DFT results

* orthorhombic gadolinium aluminate, aluminum-site silicon (Si_Al), sublattice concentration 1/8: PBEsol length of lattice vector a 5.270 angstrom, unit-cell parameter b 7.416 angstrom, lattice parameter c 5.236 angstrom, average distance from the dopant site to its 6 nearest neighbors 1.808 angstrom, relative change in mean atomic volume -0.762 %
* ZnAg4Mg5 in P4/mmm, #123, neutral missing zinc atom (V_Zn), 40 atoms per supercell, pure elements as reference: LDA (remark: doubtful: it includes the strain energy of another functional's geometry) defect formation energy 0.4 eV
* SnPbCdZnK4 in Cm, #8: EV93 (remark: doubtful: the gap is so narrow that the bands may be inverted) hole eff. mass (directional harmonic avg.) 0.757 m0
* RhSbS3, rhodium-site tin (Sn_Rh) in a sheet, sublattice concentration 1/8: optB86b-vdW (remark: doubtful) work function Φ 5.1 eV
* Ga2Sc3N5(010) in Immm, #71, 4.4 Å slab: LDA (remark: doubtful: it includes the strain energy of another functional's geometry) surface energy σ 1.2 J m⁻²
* ZnCdMg2O4(11-20) in P3m1, #156, 5.0 Å slab: r2SCAN VBM depth below vacuum 5.7 eV
* ZrCdRbF7 in Cmcm, #63, rubidium-site barium (Ba_Rb), sublattice concentration 1/4: PBEsol calculated width of the largest electronic gap close to EF 4.908 eV, calculated occupied-unoccupied gap 0.000 eV
* TiZr6C7 in C2/m, #12, zirconium-site scandium (Sc_Zr) (site 1 of 3), sublattice concentration 1/18: N12 density of electronic states g(E) within roughly 0.4 eV on either side of the Fermi level 0.187 states/eV per atom